Simulation summary

stannite Cu₂ZnSiTe₄ [I4̄2m], Li(Zn) by HSE06 hybrid DFT -> (0/−1) thermodynamic transition level above the valence band edge 0.04 eV, (0/−1) thermodynamic transition level below the conduction band edge 1.10 eV
LiSi₂N₃ [Cmc2₁], Pr(Li) by r2SCAN with HSE06 band edges (remark: 4f levels left out) -> (−1/−2) thermodynamic transition level above the valence band edge 5.46 eV, (−1/−2) thermodynamic transition level below the conduction band edge 1.05 eV
Ca₂V₂O₇ (calcium pyrovanadate) [C2/m], La(Ca) by r2SCAN with HSE06 band edges (remark: further charges may be stable) -> (+1/0) thermodynamic transition level above the valence band edge 3.61 eV, (+1/0) thermodynamic transition level below the conduction band edge 1.16 eV
Rb₃Tl₂I₅ [C2/m], Te(I), multiplicity 2, Wyckoff letter c, fractional position 0, 0, 0.5 by r2SCAN+rVV10 with HSE06 band edges -> (0/−1) thermodynamic transition level above the valence band edge 1.57 eV, (0/−1) thermodynamic transition level below the conduction band edge 2.23 eV
α-Al2O3 [R-3c], P on Al's site by r2SCAN with HSE06 band edges (remark: further charges may be stable) -> (−2/−4) thermodynamic transition level above the valence band edge 7.38 eV, (−2/−4) thermodynamic transition level below the conduction band edge 0.72 eV
MgCdSe2 [P3m1], Tm on Cd's site by HSE06 hybrid DFT (remark: 4f levels left out) -> (+1/0) thermodynamic transition level above the valence band edge 2.33 eV, (+1/0) thermodynamic transition level below the conduction band edge 0.04 eV
cuspidine (Ca₄Si₂O₇F₂), F(O), Wyckoff 4e, x = 0.3, y = 0.54, z = 0.84 by DD-RSH-CAM -> (+1/−1) thermodynamic transition level above the valence band edge 6.99 eV, (+1/−1) thermodynamic transition level below the conduction band edge 1.93 eV
La₄Si₂O₇Se₃ [I4₁/amd], V(La), Wyckoff position 16h (0, 0.01, 0.33) by r2SCAN with HSE06 band edges (remark: further charges may be stable) -> (+1/−2) thermodynamic transition level above the valence band edge 0.54 eV, (+1/−2) thermodynamic transition level below the conduction band edge 2.79 eV, (−2/−3) thermodynamic transition level above the valence band edge 1.05 eV, (−2/−3) thermodynamic transition level below the conduction band edge 2.28 eV